DFT results

TiPtAuCu in I-4m2; r2SCAN (remark: doubtful); ab-plane electron-phonon resistivity at 300 K: 30.39 μΩ cm; c-axis electron-phonon resistivity at 300 K: 130.2 μΩ cm; λ_ep: 0.132; conduction-electron mean free path at 300 K: 16.46 nm